Simulation summary

tungsten triselenide (P4/ncc, #130), -3% biaxial strain in the (001) plane by PBE+D3(BJ) (remark: doubtful: the gap is so narrow that the bands may be inverted) -> hole conductivity effective mass (directional harmonic mean) 1.070 m₀
PbGe2SnTe5 (P3m1, #156), +1% biaxial strain in the (0001) plane by rev-vdW-DF2 -> a-axis lattice constant 4.317 Å, lattice parameter c 17.00 Å, density ρ 6.713 g/cm³, average nearest-neighbour interatomic distance 2.979 Å, minimum distance from Pb to its nearest neighbors 3.048 Å, longest Pb bond length in the first coordination shell 3.048 Å